Computed values

PET-MAD-S 1.6 (machine-learned potential) gives Mg3Y3AuSi2 [P-62m] a Voigt–Reuss–Hill shear modulus of 49.72 GPa, an aggregate Young's modulus Y (VRH) of 120.4 GPa, an elastic tensor component C11 of 125.7 GPa, an elastic tensor component C12 of 27.18 GPa, an elastic tensor component C13 of 51.16 GPa and an elastic tensor component C33 of 115.2 GPa.

LDA gives cesium metaarsenite (CsAsO2) [P3_121] (remark: doubtful: the cell is unstable against strain in DFT) a Voigt–Reuss–Hill shear modulus of 11.56 GPa, an aggregate Young's modulus Y (VRH) of 30.60 GPa, an elastic tensor component C11 of 40.79 GPa, an elastic tensor component C12 of 33.15 GPa, an elastic tensor component C13 of 10.45 GPa and an elastic tensor component C33 of 69.66 GPa.

PBEsol gives SrHfTeO6 [P312] a Voigt–Reuss–Hill shear modulus of 44.24 GPa, an aggregate Young's modulus Y (VRH) of 114.8 GPa, an elastic tensor component C11 of 217.8 GPa, an elastic tensor component C12 of 109.8 GPa and an elastic tensor component C13 of 52.01 GPa.

MACE-MPA-0 (machine-learned potential) predicts that ZnCoC4N4Se4 [I-4] has a Voigt–Reuss–Hill shear modulus of 3.92 GPa, an aggregate Young's modulus Y (VRH) of 9.60 GPa, an elastic tensor component C11 of 17.51 GPa, an elastic tensor component C12 of -1.04 GPa, an elastic tensor component C13 of 3.49 GPa and an elastic tensor component C33 of 7.28 GPa.

MACE-MPA-0 (machine-learned potential) gives TlGaAl3O8 [Cm] a Voigt–Reuss–Hill shear modulus of 38.37 GPa, an aggregate Young's modulus Y (VRH) of 104.0 GPa, a Poisson's ratio (Voigt–Reuss–Hill average) of 0.355, a longitudinal wave speed c_L in a polycrystal of 5.473 km/s, a S-wave velocity of the polycrystalline material of 2.597 km/s and a Debye temperature Θ_D from the average sound velocity of 393.0 K.

MACE-MPA-0 (machine-learned potential) gives NaBaCdBi [F-43m] a Voigt–Reuss–Hill shear modulus of 7.70 GPa, an aggregate Young's modulus Y (VRH) of 20.58 GPa, an elastic tensor component C11 of 33.85 GPa, an elastic tensor component C12 of 14.65 GPa, an elastic tensor component C44 of 6.64 GPa and a Poisson's ratio (Voigt–Reuss–Hill average) of 0.337.

PET-OMat-S (machine-learned potential) gives Na2AuBi [Cmcm] a Voigt–Reuss–Hill shear modulus of 10.04 GPa, an aggregate Young's modulus Y (VRH) of 26.48 GPa, a Poisson's ratio (Voigt–Reuss–Hill average) of 0.319, a longitudinal wave speed c_L in a polycrystal of 2.359 km/s, a S-wave velocity of the polycrystalline material of 1.216 km/s and a Debye temperature Θ_D from the average sound velocity of 134.1 K.

PET-MAD-S 1.6 (machine-learned potential) gives Hf2RuPdAs2 [I-42d] a Voigt–Reuss–Hill shear modulus of 39.90 GPa, an aggregate Young's modulus Y (VRH) of 110.9 GPa, an elastic tensor component C11 of 195.9 GPa, an elastic tensor component C12 of 153.9 GPa, an elastic tensor component C13 of 149.2 GPa and an elastic tensor component C33 of 206.5 GPa.

PBEsol gives K2CdGeO4 [I-4] a Voigt–Reuss–Hill shear modulus of 15.09 GPa, an aggregate Young's modulus Y (VRH) of 41.13 GPa, an elastic tensor component C11 of 113.3 GPa, an elastic tensor component C12 of 33.44 GPa and an elastic tensor component C13 of 46.87 GPa.

PET-OMat-S (machine-learned potential) predicts that In2GaP2As [Immm] has a Voigt–Reuss–Hill shear modulus of 30.36 GPa, an aggregate Young's modulus Y (VRH) of 79.64 GPa, a Poisson's ratio (Voigt–Reuss–Hill average) of 0.311, a longitudinal wave speed c_L in a polycrystal of 4.349 km/s, a S-wave velocity of the polycrystalline material of 2.276 km/s and a Debye temperature Θ_D from the average sound velocity of 276.5 K.

PET-OMat-S (machine-learned potential) gives CrHgO2 [R-3m] a Voigt–Reuss–Hill shear modulus of 26.90 GPa, an aggregate Young's modulus Y (VRH) of 74.66 GPa, an elastic tensor component C11 of 197.0 GPa, an elastic tensor component C12 of 63.52 GPa, an elastic tensor component C13 of 68.01 GPa and an elastic tensor component C33 of 205.4 GPa.

MACE-MPA-0 (machine-learned potential) predicts that BaRu3Cu2 [P6/mmm] has a Voigt–Reuss–Hill shear modulus of 42.98 GPa, an aggregate Young's modulus Y (VRH) of 114.2 GPa, an elastic tensor component C11 of 151.5 GPa, an elastic tensor component C12 of 91.03 GPa, an elastic tensor component C13 of 84.47 GPa and an elastic tensor component C33 of 177.2 GPa.

PET-OMat-S (machine-learned potential) predicts that HfNb2Si2C5 [P3m1] has a Voigt–Reuss–Hill shear modulus of 56.27 GPa, an aggregate Young's modulus Y (VRH) of 152.5 GPa, an elastic tensor component C11 of 276.6 GPa, an elastic tensor component C12 of 108.0 GPa, an elastic tensor component C13 of 125.2 GPa and an elastic tensor component C33 of 317.6 GPa.

PET-OMat-S (machine-learned potential) predicts that Ca8Ir [Fm-3m] has a Voigt–Reuss–Hill shear modulus of 9.01 GPa, an aggregate Young's modulus Y (VRH) of 23.20 GPa, an elastic tensor component C11 of 25.32 GPa, an elastic tensor component C12 of 14.65 GPa, an elastic tensor component C44 of 12.79 GPa and a Poisson's ratio (Voigt–Reuss–Hill average) of 0.288.

MACE-MPA-0 (machine-learned potential) gives Pb3ZnHg2Te6 [Cmmm] a Voigt–Reuss–Hill shear modulus of 14.50 GPa, an aggregate Young's modulus Y (VRH) of 38.17 GPa, a Poisson's ratio (Voigt–Reuss–Hill average) of 0.316, a longitudinal wave speed c_L in a polycrystal of 2.597 km/s, a S-wave velocity of the polycrystalline material of 1.346 km/s and a Debye temperature Θ_D from the average sound velocity of 141.2 K.

SevenNet-0 (machine-learned potential) gives Co6NiPd [Pm] (Pm order with 67% unlike pairs) a Voigt–Reuss–Hill shear modulus of 65.48 GPa, an aggregate Young's modulus Y (VRH) of 174.6 GPa, a highest zone-center phonon frequency of the computed cell of 290.7 1/cm, an energy relative to the ordered Pmm2 structure of -5.362 meV atom⁻¹, a Poisson's ratio (Voigt–Reuss–Hill average) of 0.333 and a longitudinal wave speed c_L in a polycrystal of 5.257 km/s.